Simulation summary

r2SCAN+rVV10 gives orthorhombic ordered TaSb$_{0.25}$As$_{0.75}$ (space group #25) a formation energy per atom of -0.5 eV per atom. r2SCAN gives orthorhombic La$_{2}$Al$_{9}$ (space group #63) a formation energy per atom of -0.3 eV per atom.